First-principles data

With rev-vdW-DF2, we obtain for the band of the free O-H stretch of weakly hydrogen-bonded OH2 bonded to Y (one mode per cell) at the reacting site after the step Y-O-H* + HfCl4 → Y-O-HfCl3* + HCl (earlier: YCp3 binds at O-H and loses Cp as CpH, then H2O replaces the grafted group's Cp with OH, releasing CpH (twice)) on (101)-oriented alpha-cristobalite SiO2 with 4.9 Q3 Si-OH surface sites per nm² (lateral cell size 1.6 nm²) (remark: not checked against measurements; one OH had gained or lost an atom beforehand, which the equation doesn't show; the product may have lower forms) an infrared intensity per cell for polarization perpendicular to the surface of 0.0 km/mol.